Computed values

compound & symmetry & system & theory & remark & result & expt. \\
\hline
PZT 50/50 & P4/mmm, tetragonal & - & PBE0 & - & calculated lowest direct band-gap energy E_dir 3.557 eV & - \\
SnGe4Si7 & Cm, monoclinic & +0.75% uniaxial strain along [010] & DFT-LDA & doubtful & conduction-band effective mass 0.29 m_e & - \\
ZrGe2SiO8 & P2/m, monoclinic & - & r2SCAN meta-GGA & - & ΔHf -2.39 eV/atom & - \\
orthorhombic perovskite cadmium metastannate & - & - & revTPSS & doubtful: it includes the strain energy of another functional's geometry & energy relative to the R3m phase -242.5 meV/atom & - \\
TiPdGe & P-62m & - & DFT (PBEsol) & - & N(E) within ~0.2 eV of EF 0.491 states/eV per atom & - \\
NaMnIrO4 & P4_322, tetragonal & - & PBE+U & - & ΔHf -1.59 eV/atom & - \\
Cs2MnTe2 & Ibam, orthorhombic & -4.5% uniaxial strain along [010], other dimensions held & SCAN & - & largest atomic spin magnetic moment 4.388 μ_B & - \\
Co2Pd2Mn & R3m & - & PET-OMat-S (machine-learned potential) & - & cell volume per atom 13.4 A^3/atom & - \\
TiTaSi & Pnma, orthorhombic & - & PW91 & - & calculated band-gap energy 0.00 eV & - \\
TiSi2O6 & C2, monoclinic & -1.5% biaxial strain in the (001) plane & MACE-MPA-0+D3(BJ) (machine-learned potential) & - & cell volume per atom 14.1 A^3/atom & - \\
OsCoSb4 & P2/m, monoclinic & +2% biaxial strain in the (001) plane, other dimensions held & DFT (PBE) & doubtful & N(E) within ~0.2 eV of EF 0.207 states/eV per atom & - \\
NaSb3O9 & P6/mmm, hexagonal & +2% biaxial strain in the (0001) plane & DFT (PBE) & - & ε⊥ (normal to the (0001) plane) -0.242 % & - \\
fluorite titania & Fm-3m, cubic & - & DFT (PBE) & - & hole conductivity effective mass (directional harmonic mean) 0.573 m_e & TiO2 (anatase, I41/amd): hole mass = 0.8 m_e (298 K) \\
Na6MnAs3P & P6_3mc, hexagonal & - & DFT (PBE) & - & ΔHf -0.33 eV/atom & - \\
Hf2ZrTiO8 & Amm2 & - & DFT (PBEsol) & doubtful & hole conductivity effective mass (directional harmonic mean) 1.637 m_e & - \\
Ruddlesden-Popper Ba2ZrO4 & I4/mmm, tetragonal & - & DFT (PBEsol) & - & calculated band-gap energy 3.04 eV & - \\